otherwise hydrogen-covered silicon (111) face, band of the wag of BH2 bonded to Si (one mode per cell) at the reacting site after the step BH3(g) → BH2* + H* (at two neighbouring top atoms (bare Si and bare Si)), 1.2 nm² surface cell by rev-vdW-DF2 (remark: the product may have lower forms) → harmonic wavenumber 846 cm-1